amorphous In-Ga-Zn oxide (In:Ga:Zn = 1:2:1), O atom (bonded to 2 Ga and 1 Zn at 1.85 to 1.90 Å), defect-free, quenched sample 4
functional: r2SCAN meta-GGA
remark: such values missed their lab check; a learned potential made the glass
NQCC C_Q for ¹⁷O: 5.57 MHz
quadrupolar asymmetry: 0.42

Zr(NEtMe)4 adsorbed on fluorinated wurtzite ZnO(10-10), with 11.9 F per nm², molecular adsorption, coverage 0.50 nm⁻²
functional: r2SCAN+rVV10
remark: not checked against measurements; the surface is metastable, as it has a lower form; a bond of the surface opens
adsorption energy E_ads (negative = exothermic): -3.05 eV

one Zn atom in Pd(111) (substitutional site, top surface layer)
functional: rev-vdW-DF2
Δz of Zn from the topmost clean-surface atoms (positive outward): -0.06 Å
deviation of the zinc atom from the regular lattice position: 0.06 Å
distance between Zn and the closest Pd atom: 2.70 Å
Bader charge on Zn: 0.47 e
largest host-lattice atomic displacement u_max: 0.03 Å

Rh(C2H4)2Cp adsorbed on Rh(211) precovered with 15.7 H per nm², 1.78 nm² of surface per periodic cell
functional: RPBE//rev-vdW-DF2
remark: the same calculation in rev-vdW-DF2 missed its lab check on clean surfaces; it binds differently on the clean surface
change in adsorption energy relative to the clean surface (positive = weaker binding): 1.08 eV

a free-standing (100) film of 2 cation layers cut from monoclinic (P21/c) ZrO2, bare
functional: r2SCAN+rVV10
remark: not checked against measurements
E_surf (mean of both faces): 1.81 J/m2
excess energy over the monoclinic bulk crystal (space group P21/c): 1562.3 meV per cation
absolute electrostatic potential energy difference between the vacuum regions on either side of the slab: 0.00 eV

gas-phase dissociation GeMeEt → GeMe + C2H5
functional: r2SCAN-D4//ωB97X-D3(BJ)
remark: not checked against measurements
bond strength (BDE, 0 K): 2.34 eV

SiC (P63mc), B on C's site at the Si core of the basal 90° Shockley partial, 4H polytype, Burgers vector 1/3⟨1-100⟩, line along ⟨11-20⟩, glide plane (0001), core structure: glide set, with the double-period reconstruction, one defect per 12.3 Å of line
functional: r2SCAN meta-GGA
dNN(B) at the dislocation core, q = -1: 1.95 Å
Löwdin atomic charge of B at the dislocation core (defect charge state -1): -1.08 e
distance of the lowest-energy site from the dislocation core centre, charge state -1: 3.1 Å
ΔV/V (Voronoi) of its most favorable site in the clean core (q = -1): 13.0 %

CCCCC* → CCC* + C2* on Co/Si-terminated CoSi(100)
functional: RPBE//rev-vdW-DF2
remark: not checked against measurements
ΔE of reaction with adsorbates at infinite separation: 0.01 eV